Relaxed structures from a DFT study of Al on Si's site next to a vacancy of O in ZrSiO4 (I41/amd)

They can include metastable forms, forms that only their symmetry keeps from distorting, and reference structures, such as a clean host or a free molecule. Many lattices were held, and may come from another functional. Learned potentials proposed many of the starting structures, and made any amorphous part.

A supercell with the defect (1 Al, 119 O, 29 Si and 30 Zr atoms, charge +2, net moment 1 μB), relaxed in HSE06:
179
Lattice="-9.9342 3.3114 -8.982 3.3114 9.9342 8.982 9.9342 -3.3114 -8.982" pbc="T T T"
O 0.013 0.437 -16.821
Si 0.047 1.66 -15.754
O -1.181 1.665 -14.689
O 1.243 1.666 -14.656
Zr -3.22 1.697 -14.353
O 3.306 -0.434 -13.813
O 0.002 3.747 -13.139
Zr 0.035 1.662 -12.734
O -2.079 1.688 -12.359
O 2.101 1.663 -12.302
O 2.085 4.956 -11.626
Zr 6.627 -1.654 -11.272
Si -3.216 1.634 -11.218
Si 3.314 1.661 -11.22
Zr -0.008 4.978 -11.211
O -0.007 0.45 -10.813
O -6.592 2.856 -10.837
O 0.002 2.891 -10.793
O -3.343 2.866 -10.193
O 3.31 0.445 -10.142
O 3.315 2.88 -10.142
O 3.303 7.061 -10.144
Si 6.626 1.621 -9.719
Si 0.003 1.664 -9.732
Zr -3.31 4.975 -9.726
Zr 3.271 4.971 -9.709
O 5.415 -1.596 -9.355
O 7.864 -1.597 -9.373
O -5.401 4.971 -9.32
O -1.223 5.038 -9.257
O 1.198 5.034 -9.261
O 5.365 4.952 -9.264
O -1.215 1.662 -8.652
O 1.218 8.302 -8.685
O 1.216 1.644 -8.649
O 5.41 1.634 -8.643
Si 6.648 -1.572 -8.316
Zr -3.316 1.641 -8.229
Zr 3.316 1.654 -8.229
Si -6.614 4.968 -8.237
Si -0.011 5.036 -8.169
Zr 3.324 8.277 -8.24
O 3.311 -0.447 -7.807
O -3.309 3.743 -7.833
O 3.291 3.751 -7.802
O -3.341 6.182 -7.814
O 3.297 6.189 -7.804
O 6.658 -0.399 -7.189
O -6.617 3.746 -7.168
O -0.006 3.752 -7.153
O -6.606 6.183 -7.157
O 6.575 3.753 -7.108
O 6.576 6.194 -7.118
O 0.006 6.211 -6.998
Zr 0.007 8.411 -6.85
Zr 0.002 1.607 -6.773
Zr 6.625 1.688 -6.723
Si -3.312 4.955 -6.746
Si 3.295 4.971 -6.727
O -2.091 1.645 -6.332
O 8.714 1.641 -6.314
O -4.534 1.661 -6.335
O 2.09 1.651 -6.314
O 4.528 1.666 -6.313
O -2.04 8.119 -6.312
O -4.505 8.327 -6.293
O 2.037 8.264 -6.305
O 4.487 8.279 -6.319
O -4.521 4.953 -5.658
O -2.09 4.958 -5.667
O 2.072 4.963 -5.652
O 8.7 4.96 -5.66
O 4.503 4.983 -5.635
Si -3.315 1.648 -5.261
Si -3.275 8.196 -5.264
Si 3.31 1.676 -5.243
Si 9.933 1.651 -5.236
Zr -0.005 4.778 -5.24
Zr -6.613 4.965 -5.242
Zr 6.609 4.977 -5.213
Si 3.266 8.296 -5.233
O -0.089 9.502 -5.033
O 0.019 0.393 -4.839
O 6.595 0.417 -4.798
O 0.006 2.808 -4.837
O 6.634 2.865 -4.804
O -6.62 7.058 -4.814
O 6.611 7.071 -4.818
O 3.322 0.451 -4.159
O -3.298 2.869 -4.183
O 3.298 2.883 -4.156
O 9.929 2.867 -4.158
O -2.961 9.472 -4.226
O 3.322 9.521 -4.171
O -3.36 7.05 -4.135
O 3.244 7.088 -4.138
Zr 9.922 4.963 -3.761
Si 0.014 1.586 -3.748
Si 6.627 1.649 -3.731
Zr -3.331 4.95 -3.749
Zr 3.313 4.985 -3.742
Si -6.637 8.272 -3.732
Si 6.625 8.289 -3.746
Al -1.184 9.466 -3.73
O -1.205 5.03 -3.38
O 1.187 5.03 -3.382
O -5.404 4.962 -3.32
O 5.398 4.979 -3.314
O 7.832 4.975 -3.32
O -1.17 11.238 -3.289
O -1.206 1.63 -2.695
O 1.233 1.631 -2.681
O 5.404 1.659 -2.661
O -5.408 8.311 -2.67
O 5.417 8.29 -2.659
O 7.845 8.288 -2.677
O 7.839 1.643 -2.645
O 1.211 8.472 -2.6
O -1.334 8.295 -2.515
Si -0.006 5.004 -2.269
Zr 3.325 1.683 -2.233
Si 6.62 4.977 -2.239
Zr 3.347 8.285 -2.224
Zr -3.374 8.194 -2.11
O 9.936 6.202 -1.853
O -3.362 10.362 -1.865
O -3.287 3.747 -1.849
O 3.297 3.766 -1.831
O 9.927 3.761 -1.844
O -3.332 6.153 -1.805
O 3.299 6.19 -1.825
O 0.002 3.767 -1.218
O 6.619 3.758 -1.162
O 0.02 6.206 -1.188
O 6.62 6.19 -1.158
O 0.113 10.353 -1.168
Zr 0.016 1.663 -0.778
Si 9.935 4.986 -0.787
Si -3.312 11.567 -0.766
Si 3.308 4.976 -0.743
Zr -0.038 8.259 -0.748
Zr 6.635 8.288 -0.75
O 2.109 1.659 -0.344
O 2.097 8.264 -0.323
O 4.542 8.263 -0.321
O -2.14 8.26 -0.249
O -2.086 4.974 0.329
O 2.095 4.967 0.336
O 4.529 4.971 0.335
O 8.724 4.997 0.304
O -2.089 11.546 0.302
O -4.525 11.593 0.319
Zr 0.005 4.968 0.744
Zr 6.613 4.961 0.734
Si 3.312 8.255 0.744
Si -3.357 8.282 0.808
O 0.032 2.874 1.132
O -0.014 7.047 1.169
O 6.691 7.046 1.193
O -0.021 9.49 1.166
O 9.972 7.131 1.713
O 3.318 7.047 1.834
O 3.318 9.472 1.823
Si -0.021 8.27 2.239
Zr 3.301 4.955 2.256
Si 6.656 8.276 2.257
Zr -3.33 11.595 2.251
O 1.215 4.961 2.664
O 5.431 8.24 3.344
O 1.203 8.268 3.312
O 7.869 8.333 3.348
Zr 3.281 8.247 3.723
O 3.296 6.174 4.167
O -0.007 10.368 4.797
Zr 6.534 8.362 5.234
O 2.087 8.267 5.646
O 4.515 8.257 5.649
Si 3.291 8.27 6.735
O 3.319 9.496 7.796
